Computed values

Li2Al2Se3S (C2) by PET-MAD-S 1.6 (machine-learned potential) => volume 22.3 Å³/atom
monoclinic In2S5 (Cc), neutral missing S atom (v_S) (site 3 of 5), indium-rich, 28 atoms/cell by DFT-r2SCAN => formation energy -0.23 eV
monoclinic V2WNbS5Te3 (Pm) by rev-vdW-DF2 => density of states within about 0.4 eV of the Fermi level 0.635 states/eV per atom, spin polarisation near the Fermi level -6.44 %, largest spin moment on one atom 0.761 μB, energy of mixing from W2V2S5Te3 and Nb2V2S5Te3 in the Pm structure 4.039 meV/atom
orthorhombic TiZr5HfSc (Amm2) by MACE-MPA-0 (machine-learned potential) => shear modulus (Hill average) 40.59 GPa, Young's modulus (Hill average) 106.7 GPa, highest zone-centre vibration of the computed cell 168.1 cm⁻¹, energy of mixing from ScHfZr6 and ScHfTi6 in the Amm2 structure 15.25 meV/atom, Poisson's ratio (Hill average) 0.314, longitudinal speed of sound in a polycrystal 4.716 km/s
Zn5Te3Se2 (C2) by PET-MAD-S 1.6 (machine-learned potential) => formation energy -0.69 eV/atom
CuPbAsO4 (P-1), (010) surface, 11.4 Å film by DFT-r2SCAN => surface energy 0.31 J/m2
trigonal Cd3Se2Te (P31m), Al-for-Cd substitution (Al_Cd) (next to 4 Se), sublattice concentration 1/18 by DFT-PBEsol (remark: doubtful) => substitution energy 0.33 eV
monoclinic TiSrBaSe4 (P21/m), Nb-for-Ti substitution (Nb_Ti), sublattice concentration 1/4 by BLYP (remark: doubtful: it includes the strain energy of another functional's geometry) => substitution energy 1.88 eV
Zr4PtCu (P4/mmm), Al substituting for Pt, 1 in 4 by DFT-r2SCAN => lattice constant a 3.237 Å, lattice constant c 11.37 Å, mean distance from the doped site to its 8 nearest neighbours 2.945 Å, change in volume per atom 0.673 %
LaCuO3 (R-3c), neutral Cu vacancy, 40-atom cell, from the pure elements by vdW-DF => formation energy 2.69 eV
tetragonal ScY2MgC (P4/mmm), neutral Mg-on-Sc antisite (Mg_Sc), periodic cell with 40 atoms by HISS => density of states within about 0.4 eV of the Fermi level 0.591 states/eV per atom
VW, (001) film, about 9 Å thick ({110} on the underlying cubic axes), with Hf for the outermost V by DFT (LDA) => density of states within about 0.2 eV of the Fermi level 1.007 states/eV per atom
orthorhombic AuPtNb (0 0 1) surface (Cmcm), 9.2 Å thick film by DFT-r2SCAN => density of states within about 0.2 eV of the Fermi level 0.817 states/eV per atom
SrNiGa3 (I4mm), (100) surface, 8.5 Å film by DFT-r2SCAN => mean distance to the nearest neighbour 2.559 Å, distance between the film's outermost nuclei 6.587 Å, shortest distance between two atoms 2.374 Å
rhombohedral In4HgP4S (R3m), As-for-S substitution (As_S), sublattice concentration 1/4 by DFT-PBEsol => substitution energy 1.50 eV
rhombohedral AlPtCaSr (11-20) surface (R3m), 10.8 Å thick film by DFT-HSE06 => density of states within about 0.2 eV of the Fermi level 0.646 states/eV per atom
Pt3Sn2 (Cmcm), Cd substituting for Sn (7-fold site), 1 in 12 by rev-vdW-DF2 (remark: doubtful: it includes the strain energy of another functional's geometry) => substitution energy 0.87 eV
monoclinic GaInCoY2 (Cm) by optPBE-vdW (remark: doubtful: it includes the strain energy of another functional's geometry) => formation energy -0.44 eV/atom
MnCoSn4 (C2/m), Rh substituting for Co, 1 in 4 by DFT-PBEsol => density of states within about 0.4 eV of the Fermi level 0.571 states/eV per atom, net spin moment of the cell 0.087 μB, largest spin moment on one atom 3.411 μB
rhombohedral barium titanate, Ge-for-O substitution (Ge_O), sublattice concentration 1/21 by r²SCAN+D3(BJ) => net spin moment of the cell 2 μB, largest spin moment on one atom 0.668 μB
tetragonal Co4Pt4Mn (I4/mmm) by DFT-PBEsol => net magnetic moment 1.27 μB/atom
tetragonal Sn3MgO4 (I4mm) by DFT-r2SCAN (remark: doubtful: differences from other cells or methods may come from unequal k-meshes, smearings or other settings) => hole mass (harmonic mean over directions) 0.950 m_e
MgGa2GeN4 (I-42m) by r²SCAN+SOC (remark: doubtful: it includes the strain energy of another functional's geometry) => formation energy -0.67 eV/atom
tetragonal Zn2ScBa (1 1 0) surface (P4/mmm), 5.0 Å thick film by DFT-r2SCAN => work function 2.83 eV
orthorhombic AgAu (1 1 0) surface (Pmma), 12.2 Å thick film by HSEsol => work function 4.65 eV
tetragonal YMg5Ca2 (I4/mmm), neutral native Ca interstitial (Ca_i), periodic cell with 32 atoms by HSE12s => density of states within about 0.4 eV of the Fermi level 0.573 states/eV per atom
hexagonal Cu5Au (P-62m), neutral missing Cu atom (v_Cu) (next to 2 Au and 10 Cu), periodic cell with 36 atoms by DFT-PBEsol => density of states within about 0.4 eV of the Fermi level 0.304 states/eV per atom
Cd3HgS4 (P-43m), Zn substituting for Hg, 1 in 4 by DFT-HSE06 => theoretical widest gap near the Fermi level 1.792 eV, theoretical gap between filled and empty levels 1.792 eV
orthorhombic Pb4F7I (Cmcm), neutral missing Pb atom (v_Pb) (11-fold site), relative to the pure elements, supercell of 24 atoms by DFT-HSE06 (remark: doubtful: the cell's symmetry or starting geometry may have kept it from a lower structure) => formation energy 5.55 eV
Ni2Co3Fe2, (100) surface slab, thickness: approx. 8 Å, indexing: ordered cell, substitution: Ru for outermost Fe by HSEsol => net magnetic moment 1.83 μB/atom
CuFe2Zr3, (110) surface slab, thickness of about 9 Å, with substitution of the outermost Cu by Au by DFT-HSE06 => density of states within about 0.2 eV of the Fermi level 0.520 states/eV per atom
orthorhombic BaSeS (Cmcm), atomically thin sheet, 3 layers thick by HSE06+D3 => theoretical smallest direct gap 2.173 eV